Computed values

We ran DFT-r2SCAN on CoRh$_{3}$Ir$_{2}$P$_{3}$ [No. 47] and found that its total magnetic moment per atom is 0.00 μ_B/atom.
We ran r²SCAN+D4 on titanium(IV) sulfate (Ti(SO$_{4}$)$_{2}$) [No. 147] and found that its total magnetic moment per atom is 0.00 μ_B/atom.
When ThRuTe [No. 129] is calculated with r²SCAN+rVV10 (remark: the magnetic order is undecided), the total magnetic moment per atom is 0.30 μ_B/atom.
We ran DFT-r2SCAN on LiBO2 [I-42d] and found that its total magnetic moment per atom is 0.00 μ_B/atom.
We ran DFT-r2SCAN on Ca$_{3}$Y$_{2}$O$_{6}$ [No. 12] and found that its total magnetic moment per atom is 0.00 μ_B/atom.
We ran DFT-r2SCAN on Sr$_{2}$OsH$_{6}$ [No. 225] and found that its total magnetic moment per atom is 0.00 μ_B/atom.
We ran DFT-r2SCAN on ZrAs2O7 [C2/c] and found that its total magnetic moment per atom is 0.00 μ_B/atom.
When fluorite-type rhodium dihydride is calculated with r²SCAN+rVV10, the total magnetic moment per atom is 0.00 μ_B/atom.
We ran DFT-r2SCAN on Y$_{3}$SbO$_{7}$ [No. 63] and found that its total magnetic moment per atom is 0.00 μ_B/atom.
We ran DFT-r2SCAN on Ba3HfTi2O9 [Cm] and found that its total magnetic moment per atom is 0.00 μ_B/atom.
When MgIrP [No. 62] is calculated with DFT-r2SCAN, the total magnetic moment per atom is 0.00 μ_B/atom.
We ran DFT-r2SCAN on Y2AcPd [Pnma] and found that its total magnetic moment per atom is 0.20 μ_B/atom.